Simulation summary

| compound | theory | remark | iridium vacancy migration barrier in the [1-10] direction [eV] | iridium vacancy migration barrier in the [11-1] direction [eV] | self-interstitial migration barrier along [1-10] (Ir) [eV] | self-interstitial migration barrier along [11-1] (Ir) [eV] |
|---|---|---|---|---|---|---|
| Ir self-diffusion along the Σ3 (112)[1-10] symmetric tilt grain boundary in fcc Ir | r2SCAN | this method missed its lab check | 1.65 | 1.24 | 0.97 | 0.97 |